- SiO₂/Si(001), Si atom (bonded to 1 O at 1.68 Å and 3 Si at 2.33 to 2.58 Å; 1.4 Å from the defect's centre; 0.7 Å into the Si from the interface) at an O vacancy (charge 0; 0.3 Å into the Si from the interface) in a stack: r2SCAN ΔSCF on HSE06 geometries (remark: atoms' shifts narrowly missed their lab check; one small model of the interface; the frozen core made Si's shifts 12% too large in test molecules) Si 2p binding energy shift with respect to the average in the interior of defect-free silicon 1.15 eV